Computed values

AlHMe2 adsorbed on bare Mo(110), coverage 0.89 per nm², intact / vdW-DF2 (remark: partly dissociated, with a bond stretched by over 18%; at best metastable, as a reacted form is lower in r2SCAN+rVV10) / shortest bond from adsorbate H to surface Mo 1.86 Å